Calculated properties

fluorite CaF2, Y-F pair (Y_Ca–F_i), charge 0, atom: F with 1 Y at 2.37 Å, 8 F at 2.41 to 2.57 Å and 5 Ca at 2.64 to 2.82 Å, part of the defect | DFT (r2SCAN) | F Bader charge q (ground state) -0.83 e | F Bader charge variation ΔQ with respect to the perfect lattice 0.02 e